[PBEsol] cluster of 4 Zn atoms on a 4H-SiC(0001) surface whose top-layer Si atoms are each terminated by a single H, lowest-energy structure found, unreacted with the surface (remark: the same calculation in r2SCAN+rVV10 missed its lab check; a larger cell may hold a lower, longer shape): energy per atom to break the cluster up completely into isolated adatoms on the surface = 0.38 eV, detachment energy of one atom to an isolated adatom = 0.79 eV, formation energy per atom relative to the bulk metal = 1.16 eV, per-atom atomisation energy of the adsorbed cluster into gas-phase atoms, leaving the clean slab = 0.42 eV, reaction energy for dissociation into adsorbed fragments of 2 and 2 atoms = 1.17 eV
[rev-vdW-DF2] Nb4 cluster adsorbed on clean alpha-Al2O3(0001), lowest-energy structure found, unreacted with the surface (remark: the same calculation in r2SCAN+rVV10 missed its lab check; the flat form isn't level): energy per atom to break the cluster up completely into isolated adatoms on the surface = 1.78 eV, detachment energy of one atom to an isolated adatom = 2.41 eV, formation energy per atom relative to the bulk metal = 2.11 eV, reaction energy for dissociation into adsorbed fragments of 2 and 2 atoms = 3.61 eV
[rev-vdW-DF2] 6-atom Co cluster on CH3-terminated Si(111), with one CH3 per top-layer Si atom, lowest-energy structure found, unreacted with the surface (remark: the same calculation in r2SCAN+rVV10 missed its lab check; may include a change of the surface itself; an atom lies within the surface; the lowest form lies wholly beneath the top layer; a larger cell may hold a lower, longer shape): energy per atom to break the cluster up completely into isolated adatoms on the surface = 1.09 eV, detachment energy of one atom to an isolated adatom = 2.29 eV, formation energy per atom relative to the bulk metal = 0.46 eV, per-atom atomisation energy of the adsorbed cluster into gas-phase atoms, leaving the clean slab = 4.71 eV, reaction energy for dissociation into adsorbed fragments of 4 and 2 atoms = 3.29 eV, reaction energy for dissociation into adsorbed fragments of 3 and 3 atoms = 3.27 eV
[r2SCAN+rVV10] adsorbed Nb4 cluster on an α-cristobalite SiO2(101) slab with areal densities of 2.4 nm⁻² for OSi(CH3)3 and 2.4 nm⁻² for OH, lowest-energy structure found, unreacted with the surface (remark: this method missed its lab check; an atom lies within the surface; may include a change of the surface itself; rests on an intact structure that is metastable against reacting with the surface): energy per atom to break the cluster up completely into isolated adatoms on the surface = 2.53 eV, detachment energy of one atom to an isolated adatom = 3.88 eV